PBEsol run on α-Zr (remark: doubtful) finished: ⟨v_F⟩ = 2.938 10⁵ m/s
r2SCAN+D3(BJ)-ATM run on D022 VAl3 [I4/mmm], +4.5% uniaxial strain along [110] finished: ⟨v_F⟩ = 2.183 10⁵ m/s, strain energy E_s = 25.47 meV per atom, uniaxial stress σ (positive in tension) = 11.95 GPa